Computed values

With r2SCAN, we obtain for cesium calcium plutonium oxide (Cs<sub>2</sub>CaPu<sub>3</sub>O<sub>12</sub>) [No. 2] a distance to the convex hull of 22 meV/atom, an energy of cohesion of 5.21 eV atom⁻¹, a density of 6.06 g/cc and a formation enthalpy with spin-orbit coupling of -2.673 eV atom⁻¹.
With r2SCAN+rVV10, we obtain for Ba<sub>2</sub>SeS<sub>6</sub> [No. 2] a conduction-band effective mass of 1.20 m0.
With r2SCAN+rVV10, we obtain for Sr<sub>4</sub>SbSe<sub>2</sub>Cl [No. 139] a calculated band gap of 1.32 eV.
Calculations on ThTl<sub>2</sub>I<sub>4</sub>Br<sub>2</sub> [No. 12] with r2SCAN+rVV10 yield a thallium electric field gradient (V<sub>zz</sub>) of -3.97 ×10²¹ V/m², an asymmetry parameter η of the Tl EFG tensor of 0.23, a thorium electric field gradient (V<sub>zz</sub>) of -17.4 ×10²¹ V/m², an asymmetry parameter η of the Th EFG tensor of 0.40, an absolute value of the nuclear quadrupole coupling constant of thorium of 1311 MHz and a highest Th NQR frequency of 382 MHz.
Calculations on the Hf-Ta-Pd compound HfTa<sub>2</sub>Pd<sub>9</sub> [No. 139] with r2SCAN yield a ρλ figure of merit along the worst transport axis of 35.0 ×10⁻¹⁶ Ω m².
Calculations on the Sc-Mg-Pd-In compound Sc<sub>2</sub>MgPd<sub>4</sub>In [No. 123] with r2SCAN yield a magnesium electric field gradient (V<sub>zz</sub>) of 0.15 ×10²¹ V/m², an asymmetry parameter η of the Mg EFG tensor of 0.00, an absolute value of the nuclear quadrupole coupling constant of magnesium of 0.740 MHz, a highest Mg NQR frequency of 0.222 MHz, a palladium electric field gradient (V<sub>zz</sub>) of 1.65 ×10²¹ V/m² and an asymmetry parameter η of the Pd EFG tensor of 0.61.
With r2SCAN+rVV10 shifted to the HSE06 gap, we obtain for barium strontium telluride (BaSr<sub>2</sub>Te<sub>3</sub>) [No. 164] a real part of the refractive index at 589 nm with the electric field perpendicular to c of 2.50 and a refractive index for 589 nm light polarised parallel to the c-axis of 2.51.
With r2SCAN, we obtain for scandium neptunium titanium oxide (ScNpTiO<sub>6</sub>) [No. 102] a magnetization M of 0.22 Bohr magnetons per atom.
Calculations on Eu<sub>2</sub>H<sub>2</sub>BrCl [No. 99] with r2SCAN yield a spin splitting between the valence band edges of 3.22 eV and an opposite-spin conduction band edge above the CBM of 0.48 eV.
Calculations on the Nb-Ru-Pt compound Nb<sub>6</sub>RuPt [No. 200] with r2SCAN yield a plasma frequency of 3.77 eV, a square root of the mean-square Fermi velocity of 4.07 ×10⁵ m/s and a ρ<sub>0λ</sub> product of 15.5 ×10⁻¹⁶ Ω m².
With r2SCAN+U, we obtain for Tl2MnPuCl8 [P-1] a spin splitting between the valence band edges of 0.51 eV and an opposite-spin conduction band edge above the CBM of 1.18 eV.
With r2SCAN, we obtain for the Ti-Cu-Zn compound TiCu<sub>8</sub>Zn<sub>2</sub> [No. 12] a shortest Cu–Zn bond length of 2.54 angstrom, a minimum Cu–Cu interatomic distance of 2.55 angstrom and a shortest Ti–Cu bond length of 2.58 angstrom.
With r2SCAN+rVV10, we obtain for La<sub>6</sub>P<sub>2</sub>Te<sub>3</sub>Se [No. 12] a phosphorus electric field gradient (V<sub>zz</sub>) of 0.34 ×10²¹ V/m², an asymmetry parameter η of the P EFG tensor of 0.22, a selenium electric field gradient (V<sub>zz</sub>) of 0.32 ×10²¹ V/m² and an asymmetry parameter η of the Se EFG tensor of 0.69.
With r2SCAN, we obtain for strontium copper fluoride (SrCuF<sub>6</sub>) [No. 166] a colour parameter L* of 47, a redness (a*) of -4, a CIE b* of -7 and a C* (CIELAB color) of 8.
Calculations on Y4RuAl12 [Im-3m] with r2SCAN yield an yttrium electric field gradient (V<sub>zz</sub>) of 2.40 ×10²¹ V/m², an asymmetry parameter η of the Y EFG tensor of 0.00 and a ruthenium electric field gradient (V<sub>zz</sub>) of 0.00 ×10²¹ V/m².
Calculations on recoil-free γ-ray resonance absorption by ruthenium-99 in calcium magnesium ruthenium oxide (Ca<sub>2</sub>MgRuO<sub>6</sub>) [No. 12] with r2SCAN yield a ruthenium isomer shift referenced to metallic ruthenium of 0.34 mm/s, an e²qQ for Ru of -0.22 mm/s, a ruthenium electric field gradient (V<sub>zz</sub>) of -2.80 ×10²¹ V/m² and an asymmetry parameter η of the Ru EFG tensor of 0.23.